formula  case  method  remark  result
the transition state in the aqueous cleavage of the Sn-O bond of Sn(OH)3-OSn(OH)3 (a cluster model of SnO2) by OH⁻  4 further explicit waters, etchant at 1 mol/L, hydrolysis; at this point: Sn-O breaks  ωB97M-V/SMD//B3LYP-D4  -  Sn-O Wiberg bond order (bond to the leaving group) 0.05
first transition state in the aqueous cleavage of the Sn-O bond of Sn(CH3)(OH)2-OSn(OH)2CH3 (a cluster model of a tin-oxo resist) by acetic acid  3 further explicit waters, etchant at 1 mol/L, a path on which the metal first binds the new group; at this point: Sn-O forms and H transfer  ωB97M-V/SMD//B3LYP-D4  the vibrations don't confirm a saddle  Sn-O Wiberg bond order (bond to the leaving group) 0.61; intrinsic atomic orbital charge on the central Sn 1.82 e; intrinsic atomic orbital charge on the leaving O -0.99 e
first transition state in the aqueous cleavage of the Sn-O bond of Sn(OH)3-OGa(OH)2(H2O) (a cluster model of an oxide of In, Ga, Zn or Sn, such as IGZO or ITO) by H3PO4  3 further explicit waters, etchant at 1 mol/L, a path on which the metal first binds the new group; at this point: Sn-O forms  ωB97M-V/SMD//B3LYP-D4  -  Sn-O Wiberg bond order (bond to the leaving group) 0.47
intermediate in the aqueous cleavage of the Sn-O bond of Sn(OH)3-OZn(OH)(H2O)2 (a cluster model of an oxide of In, Ga, Zn or Sn, such as IGZO or ITO) by HF  3 further explicit waters, etchant at 1 mol/L, a path on which the metal first binds the new group; at this point: with the bond whole and a new group other than water on the metal  ωB97M-V/SMD//B3LYP-D4  -  Sn-O Wiberg bond order (bond to the leaving group) 0.43; intrinsic atomic orbital charge on the central Sn 1.96 e; intrinsic atomic orbital charge on the leaving O -0.99 e; Sn-F Wiberg bond order (new bond) 0.42
intermediate no. 3 in the aqueous reaction of the HF2⁻ anion that cleaves the Sn-O bond of Sn(OH)3-OSn(OH)3, a SnO2 cluster model  6 further explicit waters, etchant at 1 mol/L, a path on which the metal first binds the new group; at this point: with the bond whole and a new group other than water on the metal  ωB97M-V/SMD//B3LYP-D4  -  Sn-O Wiberg bond order (bond to the leaving group) 0.25; intrinsic atomic orbital charge on the central Sn 2.00 e; intrinsic atomic orbital charge on the leaving O -0.70 e
second intermediate in the aqueous cleavage of the Sn-O bond of Sn(OH)3-OSn(OH)3 (a cluster model of SnO2) by oxalic acid  3 further explicit waters, etchant at 1 mol/L, a path on which the metal first binds the new group; at this point: with the bond whole and a new group other than water on the metal  ωB97M-V/SMD//B3LYP-D4  -  Sn-O Wiberg bond order (bond to the leaving group) 0.38